First-principles data

PtAgF6 in R-3, #148, at 4 GPa
functional: vdW-DF3-opt1
calculated E_gap: 0.00 eV

TaGe2 in Pnma, +1.5% uniaxial strain along [100]
functional: HSE06
calculated E_gap: 0.00 eV
experimental value: unstrained TaGe2 (C40, P6222): band gap 0 eV (a metal, no gap)

Al2Ga2N2PAs in Amm2, #38, Amm2 order with 50% unlike pairs
functional: PBEsol
calculated E_gap: 0.00 eV

GaBN2 in P-4m2, #115
functional: HSE06
calculated E_gap: 4.42 eV

HfIr5Al4 in P4/mmm, #123
functional: WC
calculated E_gap: 0.00 eV

UPt4B in P6/mmm, +0.5% biaxial strain in the (11-20) plane
functional: HSE06
calculated E_gap: 0.00 eV

CsGeO6I in P312, #149
functional: vdW-DF3-opt2
calculated E_gap: 2.38 eV

WMnAs in P4/nmm, #129
functional: PBEsol+DMFT
remark: not the ground state
calculated E_gap: 0.00 eV

CaReF6 in R-3, -0.8% uniaxial strain along [0001]
functional: HSE06
remark: doubtful: the cell may not be fully relaxed
calculated E_gap: 4.05 eV

RbGaTe2 in Ama2, #40
functional: HSE06
calculated E_gap: 2.11 eV

C8H6S2 in P21/c, #14
functional: HLE17
calculated E_gap: 2.81 eV

Ca2ScAgS4 in P2/m
functional: HSE03
calculated E_gap: 1.42 eV